the reaction Ru(acac)3* + O* → Ru(CH3C(O)CHC(CH2)O)(acac)2* + OH* on Ru(10-15), acac: acetylacetonate by optB88-vdW//rev-vdW-DF2 (remark: this method puts whole depositions too far uphill) -> energy of reaction with all species adsorbed separately -0.31 eV